Calculated properties

compound	space group	functional	result
Si4GeSn3	Cmm2, #35	MGGAC	theoretical minimum direct band gap 0.322 eV
CdZn3Se3Te	Cm, #8	OFR2	directionally averaged hole effective mass (harmonic mean) 0.278 m_0